DFT results

bare monoclinic HfO2(-111), N atom (bonded to 2 C and Zr; one of 2 alike) of intact adsorbed Zr(NMe2)4, coverage 0.76 per nm²
functional: r2SCAN+rVV10
minimum bond distance r_min(N–C): 1.44 Å
N-C bond length (max): 1.45 Å
d(N–Zr): 2.09 Å
Δz above the uppermost heavy atom of the adsorbate-free surface: 2.7 Å

bare (110) face of GaAs, N atom (bonded to 2 C and Hf; one of 2 alike) of intact adsorbed Hf(NMe2)4, 0.74 nm⁻² coverage
functional: r2SCAN+rVV10
minimum bond distance r_min(N–C): 1.45 Å
N-C bond length (max): 1.46 Å
d(N–Hf): 2.05 Å
Δz above the uppermost heavy atom of the adsorbate-free surface: 4.1 Å

Si(100)-(2×1) with every dimer capped by one OH and one H, the OH groups aligned on one side of the row, N atom (in C6H19AlN3; bonded to 2 C and Al; accepting an H bond from O) of reacted Al(NMe2)3 (turned into C6H19AlN3 (with H from the slab, on O)), 0.85 nm⁻² coverage
functional: r2SCAN+rVV10
remark: the surface is metastable, as it has a lower form; other products may be lower
minimum bond distance r_min(N–C): 1.45 Å
N-C bond length (max): 1.46 Å
d(N–Al): 1.83 Å
H···acceptor distance of the hydrogen bond accepted from O: 1.87 Å
Δz above the uppermost heavy atom of the adsorbate-free surface: 1.8 Å

bare Rh(111), N atom (in C4H10NSi; bonded to 2 C and Si) of reacted SiH3(NEt2) (split into C4H10NSi (on Rh) and 3 × H (on Rh)), coverage 1.01 per nm²
functional: r2SCAN+rVV10
remark: other products may be lower
minimum bond distance r_min(N–C): 1.46 Å
N-C bond length (max): 1.47 Å
d(N–Si): 1.69 Å
Δz above the uppermost heavy atom of the adsorbate-free surface: 3.4 Å

Mo(110) slab with a p(2×1) array of O adatoms in threefold-coordinated hollows (½ monolayer), N atom (bonded to 2 C and Hf, and to Mo of the surface; one of 2 alike) of intact adsorbed Hf(NEtMe)4, 0.55 nm⁻² coverage
functional: r2SCAN+rVV10
remark: at best metastable, as a reacted form is lower
minimum bond distance r_min(N–C): 1.47 Å
N-C bond length (max): 1.49 Å
d(N–Hf): 2.32 Å
N–Mo bond length to the surface: 2.42 Å
Δz above the uppermost heavy atom of the adsorbate-free surface: 1.3 Å